Simulation summary

compound & symmetry & system & theory & remark & result \\
\hline
Ru$_{3}$Si$_{2}$Y & P6/mmm & -1.5% biaxial strain parallel to (11-20) & PBE & - & density of states within about 0.2 eV of the Fermi level 0.874 states/eV per atom \\
NiAs-type BiPt & - & 4.5 GPa & RPBE & - & density of states within about 0.2 eV of the Fermi level 0.445 states/eV per atom; mean Fermi velocity 9.158 10⁵ m/s \\
Ge$_{2}$MgSnTe$_{5}$ & P3m1 & under uniaxial strain of -1.5% in the [0001] direction & LDA & - & density of states within about 0.2 eV of the Fermi level 0.569 states/eV per atom \\
OPb$_{2}$Te & R-3m & - & PBE & doubtful & density of states within about 0.2 eV of the Fermi level 0.024 states/eV per atom \\